Sr2HfTiO6 (P4/mmm); DFT (PBEsol) (remark: doubtful); average electron effective mass: 0.66 mₑ
MoNbN2 (I41/amd); PW91 (remark: doubtful: it includes the strain energy of another functional's geometry); E_f: -0.55 eV atom⁻¹
SnTeO4 (Cmmm), at 10 GPa; PBE+D3(BJ); mean atomic volume: 13.1 Å³ per atom
antimony telluride (Sb2Te3), nanosheet; PBE+D3(BJ); calculated bandgap: 0.77 eV